Calculated properties

Compound; Space group; Method; Unscreened plasma energy of free electrons [eV]; Lowest plasmon [eV]; Plasmonic quality −ε1/ε2 at 633 nm; Sunlight absorbed by an opaque piece [%]; Daylight through a 10 nm film [%]; Width of hyperbolic range [eV]
Ca3Pd2Ga3Ge; #189; r2SCAN; 3.84; 12.43; 0.02; 40; 21; 0.00